Simulation summary

- orthorhombic AgAuCu2 (Pmmm): r2SCAN electronic DOS in a window of about ±0.4 eV centered on the Fermi energy 0.261 states/eV per atom